Computed values

melt-quenched amorphous InGaZnO4 (quench rate 3 K/ps), Ga atom (bonded to 4 O; to 5 O without the defect; 2.43 Å from the defect) at an O vacancy (charge +2; the missing O was bonded to 2 Ga and 2 Zn; nearest metals Ga at 2.1 Å, Zn at 2.2 Å, Zn at 2.3 Å, Ga at 2.4 Å and In at 3.4 Å) by r2SCAN (remark: not checked against measurements; a learned potential made the glass; without the cell's charged background, about 0.2 eV higher per unit of positive charge; with the core hole its sign may differ) => Ga 1s binding energy shift in the initial-state approximation, relative to the Ga mean in the pristine film -0.14 eV, Ga 1s BE shift (initial state only, same atom, defective minus pristine) 0.18 eV
amorphous Ga-Zn oxide (Ga:Zn = 2:1), Ga atom (bonded to 4 O; 3.64 Å from the defect) at interstitial H (charge -1; as a hydroxyl; nearest metals Ga at 2.4 Å, Zn at 2.5 Å, Zn at 3.1 Å, Ga at 3.1 Å and Zn at 3.2 Å) by r2SCAN (remark: not checked against measurements; a learned potential made the glass; it may ionize in a larger cell; metals trap two of the electrons; without the cell's charged background, about 0.2 eV higher per unit of positive charge; with the core hole its sign may differ) => Ga 1s binding energy shift in the initial-state approximation, relative to the Ga mean in the pristine film -0.43 eV, Ga 1s BE shift (initial state only, same atom, defective minus pristine) -0.36 eV
amorphous Ga-Zn mixed oxide with a molar Ga-to-Zn ratio of 5:1, Ga atom (bonded to 4 O; 3.67 Å from the defect) at an O vacancy (charge 0; the missing O was bonded to 3 Ga; nearest metals Ga at 1.6 Å, Ga at 1.7 Å, Ga at 2.3 Å, Ga at 3.2 Å and Ga at 3.3 Å) by r2SCAN (remark: not checked against measurements; a learned potential made the glass; includes a lasting rearrangement of the glass; with the core hole its sign may differ) => Ga 1s binding energy shift in the initial-state approximation, relative to the Ga mean in the pristine film -0.14 eV, Ga 1s BE shift (initial state only, same atom, defective minus pristine) -0.07 eV
amorphous Ga-Zn mixed oxide with a molar Ga-to-Zn ratio of 1:1, Ga atom (bonded to 4 O; 3.63 Å from the defect) at an O vacancy holding one H (charge +1; as H on metal; the missing O was bonded to 1 Ga and 2 Zn; nearest metals Zn at 2.0 Å, Ga at 2.1 Å, Zn at 2.3 Å, Ga at 2.9 Å and Ga at 3.2 Å) by r2SCAN (remark: not checked against measurements; a learned potential made the glass; without the cell's charged background, about 0.2 eV higher per unit of positive charge; with the core hole its sign may differ) => Ga 1s binding energy shift in the initial-state approximation, relative to the Ga mean in the pristine film 0.41 eV, Ga 1s BE shift (initial state only, same atom, defective minus pristine) 0.36 eV
amorphous In-Ga oxide (In:Ga = 1:5), Ga atom (bonded to 4 O; 3.26 Å from the defect) at interstitial H (charge -1; as H on metal; nearest metals Ga at 1.5 Å, Ga at 3.0 Å, Ga at 3.0 Å, Ga at 3.2 Å and Ga at 3.3 Å) by r2SCAN (remark: not checked against measurements; a learned potential made the glass; usually not the lowest form at this charge; without the cell's charged background, about 0.2 eV higher per unit of positive charge; with the core hole its sign may differ) => Ga 1s binding energy shift in the initial-state approximation, relative to the Ga mean in the pristine film 0.05 eV, Ga 1s BE shift (initial state only, same atom, defective minus pristine) -0.10 eV
amorphous phase of In-Ga-Zn-O with 3:2:1 cation stoichiometry, Ga atom (bonded to 4 O; 3.44 Å from the defect) at an O vacancy holding one H (charge +1; as H on metal; the missing O was bonded to 2 In and 2 Ga; nearest metals Ga at 1.8 Å, Ga at 2.1 Å, In at 2.5 Å, In at 2.6 Å and In at 3.6 Å) by r2SCAN (remark: not checked against measurements; a learned potential made the glass; without the cell's charged background, about 0.2 eV higher per unit of positive charge; with the core hole its sign may differ) => Ga 1s binding energy shift in the initial-state approximation, relative to the Ga mean in the pristine film 0.29 eV, Ga 1s BE shift (initial state only, same atom, defective minus pristine) 0.06 eV
amorphous-phase Ga2O3, Ga atom (bonded to 4 O; 3.06 Å from the defect) at an O vacancy (charge +2; the missing O was bonded to 4 Ga; nearest metals Ga at 2.0 Å, Ga at 2.1 Å, Ga at 2.5 Å, Ga at 2.7 Å and Ga at 3.1 Å) by r2SCAN (remark: not checked against measurements; a learned potential made the glass; without the cell's charged background, about 0.2 eV higher per unit of positive charge; with the core hole its sign may differ) => Ga 1s binding energy shift in the initial-state approximation, relative to the Ga mean in the pristine film -0.41 eV, Ga 1s BE shift (initial state only, same atom, defective minus pristine) -0.22 eV